DFT results

Task: estimate the hybrid DFT (HSE06) result for Rb₂CdF₂I₂ [I4/mmm] ((001) biaxial strain, ε∥ = -1.5%, ε⊥ = 0).
Answer: calculated VBM–CBM gap 3.61 eV

Q: What does DFT (PBEsol) give for BaCu2Al [R-3m] (+2.25% uniaxial strain along [0001], other dimensions held)?
A: The near-Fermi-level density of states (DOS, window half-width ≈ 0.2 eV) is 0.513 states/eV per atom, the average electron speed at the Fermi level is 5.714 10⁵ m/s, the strain energy per atom is 2.543 meV/atom and the stress along the uniaxial loading direction (positive for tension) is 1.715 GPa.